DFT results

Calculations on S_Te in rock-salt SnTe [Fm-3m] (6.25% S substitution) with r2SCANh (remark: doubtful: the cells may differ in a second way, such as a distortion that only some of them made, so their differences needn't come from the stated change) yield a computed electronic gap between occupied and empty levels of 0.485 eV.

Calculations on the (100) surface plane of Ca2MoN3 (calcium molybdenum nitride) [P-1] (t_film = 9.8 Å) with DFT (PBEsol) yield a computed smallest valence-to-conduction band gap at the same k-point of 1.004 eV.

With DFT (r2SCAN), we obtain for the (001) surface of BaPtIn2 [Cmcm] (12.0 Å film) an electronic density of states near the Fermi level (within about 0.2 eV) of 0.536 states/eV per atom.

With hybrid DFT (HSE06), we obtain for the (001) surface plane of TlZnCl3 (thallium zinc chloride) [C2/m] (t_film = 19.4 Å) (remark: doubtful: the cell may not be fully relaxed) a computed smallest valence-to-conduction band gap at the same k-point of 5.246 eV.

Calculations on the (100) surface plane of CsNa2H3 (cesium sodium hydride) [Immm] (t_film = 8.2 Å) with TPSS (remark: doubtful: it includes the strain energy of another functional's geometry) yield a γ_surf of 0.25 J/m2.

Calculations on Sb substituting for As in Pa3As4 [I-43d] (1 in 16) with DFT (r2SCAN) yield an electronic density of states near the Fermi level (within about 0.4 eV) of 1.714 states/eV per atom.

Calculations on Ni_Co in L21 HfCo2Sn (site fraction 1/16) with DFT (PBEsol) yield an a-axis length of 6.172 Å, a ⟨d⟩ from the doped site to its 8 NNs of 2.667 Å and a relative change in volume per atom of -0.016 %.

With DFT (r2SCAN), we obtain for S_Br (5-fold site) in K2NiBr5 (potassium nickel bromide) [I4mm] (site fraction 1/20) an a-axis length of 7.506 Å, a lattice parameter c of 9.239 Å, an avg. dopant–NN distance of 2.209 Å and a relative change in volume per atom of 0.745 %.

Calculations on a slab cut parallel to the (110) plane of FePd2Zn intermetallic (about 8 Å thick, with silver in place of the outermost zinc) with DFT (r2SCAN) yield a net magnetization of 0.91 μB per atom.

Calculations on Pb_Ge (next to 1 Ge and 4 Rh) in Y2IrRh3Ge4 (yttrium iridium rhodium germanide) [C222] (site fraction 1/12) with rev-vdW-DF2 yield an electronic density of states near the Fermi level (within about 0.4 eV) of 0.452 states/eV per atom.

With DFT (LDA), we obtain for Ca_In in inverse perovskite Ti3InN (site fraction 1/8) (remark: doubtful: the moment doesn't fit the electron count, so bands are partly filled on this k-mesh) a net spin magnetic moment per cell of 0.763 μB and a largest single-site spin moment (m_max) of 0.027 μB.

Calculations on SrMg2F6 (strontium magnesium fluoride) [P-31m] with DFT (PBEsol) yield an average volume per atom of 13.7 Å^3/atom.